Formula & Space group & Case & Functional & Result \\
\hline
1T-Nb$_{2}$CS$_{2}$ & - & 2D form, 1L & PBE+D3(BJ) & mean nearest-neighbour (NN) spacing 2.327 Å; thickness excluding van der Waals radii 5.662 Å; unit-cell edge length a 3.244 Å \\
Ga$_{3}$AsSb$_{2}$ (100) surface & Imm2, no. 44 & d$_{slab}$ = 4.3 Å & GGA-PBE & mean nearest-neighbour (NN) spacing 2.523 Å; separation of the film's two opposite outermost atomic planes 2.873 Å; separation of the closest pair of atoms 2.448 Å \\